crystal, system, theory, remark, Bader charge of the reacting Rh atom at the transition state [e], Bader charge of the reacting Mo atom at the transition state [e], Bader charge of the reacting Cl atom at the transition state [e]
bare Rh(111) facet, "reaction MoCl5 → MoCl4* + Cl* (dissociative adsorption), 0.99 nm² surface cell", r²SCAN+rVV10, r2SCAN+rVV10's magnetism here may be an artefact, 0.09, 1.58, -0.44